{"compound": "Al2AsP", "space_group": "P-4m2, No. 115", "method": "PET-OMat-S (machine-learned potential)", "formation energy referenced to the F-43m phases of AlP and AlAs [meV per atom]": 6.682}